DFT results

When the etch step (*O)2SiF2 + HF(g) + NH3(g) → (*O)SiF3 + *OH + NH3(g) (HF breaking the Si-O back bond, with NH3 as the proton's relay) on α-quartz SiO2(0001) with 9.7 geminal silanols per nm² (1.44 nm² cell) is calculated with RPBE//r²SCAN+rVV10 (remark: not checked against measurements; a better way to the gas may need less), the reaction energy of the product desorption step is 0.07 eV.
We ran rev-vdW-DF2//r²SCAN+rVV10 on the etch step (*Si)2(*SiH)SiH + Br(g) → (*Si)2(*SiH)Si• + HBr(g) (Br• taking H) on Si(100)-(2×1), with one H on each dimer atom (1.18 nm² cell) (remark: not checked against measurements; the product is barely a minimum) and found that its energy required to desorb the volatile reaction product is 0.35 eV.